Within a learned potential (on structures that it relaxed and DFT didn't), HfNiBi [Pmma] (ion: Bi, by: vacancy, directions: 1) is found to have a MLIP migration energy for vacancy-mediated Bi diffusion along the most favorable pathway of 0.06 eV.